Computed values

| Crystal | Symmetry | Method | Result |
|---|---|---|---|
| CaNi2Al3 | P6/mmm | r2SCAN | mean Bader charge (Ca) 1.36 e; mean Bader charge (Ni) -2.18 e; mean Bader charge (Al) 1.00 e |
| PbAm2Si2S8 | Cc, monoclinic | r2SCAN | mean Bader charge (Pb) 1.18 e; mean Bader charge (Am) 1.85 e; mean Bader charge (Si) 2.71 e; mean Bader charge (S) -1.29 e |
| Y2CoGeO6 | P21/c | r2SCAN+U | mean Bader charge (Y) 2.25 e; mean Bader charge (Co) 1.38 e; mean Bader charge (Ge) 2.50 e; mean Bader charge (O) -1.40 e |
| FeCo7Ni2 | P-1 | r2SCAN | mean Bader charge (Fe) 0.34 e; mean Bader charge (Co) 0.01 e; mean Bader charge (Ni) -0.22 e |